We ran HSE06 on LaAgO2 (space group R-3m) and found that its calculated direct gap E_g^dir is 4.29 eV and its density ρ is 5.96 g/cc.